First-principles data

Q: What does r²SCAN give for Zn10Au2Ca (space group Fmmm)?
A: The absorption of a small sphere in water (400 to 700 nm) is 14 μm²/μm³ and the absorption of a small sphere in water (700 to 1350 nm) is 2.4 μm²/μm³.

Task: estimate the r²SCAN result for ErRuSi (space group Pnma).
Answer: absorption of a small sphere in water (400 to 700 nm) 14 μm²/μm³ and absorption of a small sphere in water (700 to 1350 nm) 5.8 μm²/μm³